| Compound | Symmetry | Theory | Remark | Energy of mixing ΔE_mix (reference states: Sc2TiZnN and In2TiZnN, both in space group P4/mmm) [meV atom⁻¹] |
|---|---|---|---|---|
| orthorhombic ordered Sc0.5In1.5TiZnN | Fmmm | r2SCAN | doubtful: the cell and its end members may not have kept one structure | -23.82 |
| orthorhombic ordered Sc1.5In0.5TiZnN | Fmmm | PET-OMat-S (machine-learned potential) | doubtful: the cell and its end members may not have kept one structure | -9.488 |